Computed values

Within DFT (PBEsol), a 3-atom copper nucleus on clean TiN(111) (Ti-terminated) (lowest form found, unreacted with the surface) (remark: the same calculation in r2SCAN+rVV10 missed its lab check; the program warned about an electronic state; the slab's magnetism may be an artefact) is found to have a binding energy per atom against isolated adatoms (positive if bound) of 0.20 eV and an energy to detach one atom as an isolated adatom of 0.38 eV.

Within DFT (PBEsol), a 2-atom In cluster on Ru(0001) (lowest form found, unreacted with the surface) (remark: the same calculation in r2SCAN+rVV10 missed its lab check) is found to have a binding energy per atom against isolated adatoms (positive if bound) of 0.03 eV, an energy to detach one atom as an isolated adatom of 0.07 eV and a binding energy per atom against free atoms (positive if bound) of 3.55 eV.

a 6-atom Al cluster on θ-TaN(0001) terminated by one monolayer of NH in the next N positions (lowest form found, unreacted with the surface) was studied in r²SCAN+rVV10 (remark: this method missed its lab check; the program warned about an electronic state; the slab's magnetism may be an artefact; an idealized termination), where its binding energy per atom against isolated adatoms (positive if bound) equals -0.66 eV, its energy to detach one atom as an isolated adatom equals -0.86 eV, its energy per atom relative to the bulk metal equals 0.40 eV, its binding energy per atom against free atoms (positive if bound) equals 3.34 eV and its energy to split into adsorbed clusters of 3 and 3 atoms equals -0.30 eV.

Within DFT (PBEsol), Mo_5/α-cristobalite SiO2(101) with 4.9 single Si–OH groups per nm² (lowest form found, unreacted with the surface) (remark: the same calculation in r2SCAN+rVV10 missed its lab check; may include a change of the surface itself; rests on an intact structure that is metastable against reacting with the surface) is found to have a binding energy per atom against isolated adatoms (positive if bound) of 3.68 eV, an energy to detach one atom as an isolated adatom of 4.85 eV, an energy per atom relative to the bulk metal of 3.14 eV, a binding energy per atom against free atoms (positive if bound) of 3.98 eV and an energy to split into adsorbed clusters of 3 and 2 atoms of 4.88 eV.

Within rev-vdW-DF2, a 5-atom Pt cluster adsorbed on Si(111) whose top Si atoms each carry one CH3 (lowest form found, unreacted with the surface) (remark: the same calculation in r2SCAN+rVV10 missed its lab check; a larger cell may hold a lower, longer shape; includes a reaction with the surface; rests on an intact structure that is metastable against reacting with the surface) is found to have a binding energy per atom against isolated adatoms (positive if bound) of -0.65 eV and an energy to detach one atom as an isolated adatom of 0.09 eV.

Within r²SCAN+rVV10, a 5-atom Mo cluster on fluorinated α-Al2O3(0001), with 15.3 bridging F per nm² (lowest form found, unreacted with the surface) (remark: this method missed its lab check; rests on an intact structure that is metastable against reacting with the surface) is found to have a binding energy per atom against isolated adatoms (positive if bound) of 2.19 eV, an energy to detach one atom as an isolated adatom of 3.51 eV, an energy per atom relative to the bulk metal of 3.65 eV, a binding energy per atom against free atoms (positive if bound) of 2.34 eV and an energy to split into adsorbed clusters of 3 and 2 atoms of 4.31 eV.